Calculated properties

r²SCAN+rVV10 run on RbKAgBi in Amm2, #38 finished: C44 = 3.0 GPa, C55 = 16.0 GPa, C66 = 6.4 GPa